Computed values

| formula | space group | method | ΔE$_{f}$ [eV atom⁻¹] |
|---|---|---|---|
| Li$_{4}$GeO$_{4}$ | Cmcm, #63 | r2SCAN meta-GGA | -2.15 |
| Na$_{6}$Sr$_{3}$P$_{4}$S$_{16}$ | R3m, #160 | r2SCAN meta-GGA | -1.22 |
| CaLa2Sn5 | Cmcm | r2SCAN meta-GGA | -0.73 |
| Sr$_{3}$Ag$_{4}$In$_{4}$ | Immm, #71 | r2SCAN meta-GGA | -0.37 |